Calculations on an yttrium-for-ruthenium substitution (Y_Ru) in Ru1 Sn2 (space group I4/mcm) (1/8 substitution) with r2SCAN meta-GGA yield a substitution energy of -0.38 eV.

With HSE06 hybrid DFT, we obtain for Pd1 Pt11 Te6 (space group P1) (two widely spaced dopants) (remark: doubtful: it includes the strain energy of another functional's geometry) an E(pair) − E(isolated defects) of -0.005 eV.

Calculations on Co1 Ga1 Mn1 Ru1 (space group F-43m) with PET-OMat-S (machine-learned potential) yield a bulk modulus B of 210 GPa.

Calculations on As4 La1 Pd4 Sr3 (space group C2/m) with SevenNet-0 (machine-learned potential) yield a G_Hill of 22.63 GPa, a Hill-averaged Young's modulus of 61.08 GPa, an ω_max(Γ) of the simulation cell of 167.1 cm⁻¹, a ΔH_mix relative to LaPdAs (P63/mmc) and SrPdAs (P63/mmc) of -0.801 meV per atom, a Poisson's ratio (Voigt–Reuss–Hill average) of 0.349 and a longitudinal acoustic velocity (polycrystalline average) of 3.855 km/s.